{"compound": "Ta5Rh4Pt", "space_group": "P4/mmm", "method": "AM05", "remark": "doubtful: it includes the strain energy of another functional's geometry", "formation energy [eV per atom]": -0.51}
{"compound": "Ni2Cu3Al3", "space_group": "P-62m", "method": "HSE06", "remark": "doubtful: it includes the strain energy of another functional's geometry", "formation energy [eV per atom]": -0.39}
{"compound": "Mg3PtGa3Ge2", "space_group": "P-62m", "method": "TPSS", "formation energy [eV per atom]": -0.38}
{"compound": "Y5Ag", "space_group": "P4/mmm", "method": "PBEsol", "formation energy [eV per atom]": -0.08}
{"compound": "Zr4ZnGaC2", "space_group": "P-6m2", "method": "SevenNet-l3i5 (machine-learned potential)", "formation energy [eV per atom]": -0.66}
{"compound": "HfRuSi", "space_group": "Pnma", "method": "r2SCAN+D3(BJ)-ATM", "formation energy [eV per atom]": -0.99}
{"compound": "La8P3NS3", "space_group": "R-3m", "method": "PBEsol", "formation energy [eV per atom]": -1.70}
{"compound": "CaAuAs", "space_group": "P63mc", "method": "LDA", "remark": "doubtful: it includes the strain energy of another functional's geometry", "formation energy [eV per atom]": -0.92}
{"compound": "Sn4ZrGeS12", "space_group": "C2/m", "method": "vdW-DF", "remark": "doubtful: it includes the strain energy of another functional's geometry", "formation energy [eV per atom]": -0.69}
{"compound": "Y8CoIr3Pd2", "space_group": "Pm", "method": "vdW-DF-C09", "remark": "doubtful: it includes the strain energy of another functional's geometry", "formation energy [eV per atom]": -0.69}
{"compound": "CaZnSi2N4", "space_group": "I-4", "method": "MACE-MPA-0 (machine-learned potential)", "formation energy [eV per atom]": -1.01}
{"compound": "Hf4CuAg3Ge8", "space_group": "I-42m", "method": "PBEsol", "formation energy [eV per atom]": -0.39}